Calculations on a single Br-for-Mo substitution in the uppermost atomic plane of Mo(110) (Br moves off-site on relaxation) with rev-vdW-DF2 yield a vertical offset of Br above the highest atoms of the clean substrate of 1.62 Å, an off-site relaxation distance of bromine of 1.99 Å, a d_min(Br–Mo) of 2.62 Å, a Bader charge of the bromine atom of -0.54 e and a maximum host-atom displacement Δr_max of 0.11 Å.